DFT results

monoclinic TaNb<sub>2</sub>VC<sub>2</sub> (space group Cm) (uniaxial [100] strain of +3.6%, laterally clamped) was studied in SCAN, where its density of electronic states g(E) within roughly 0.2 eV on either side of the Fermi level equals 0.301 states/eV per atom.
orthorhombic TaW<sub>2</sub>Nb (space group Pmmm) was studied in DFT-LDA, where its formation energy per atom equals -0.1 eV per atom.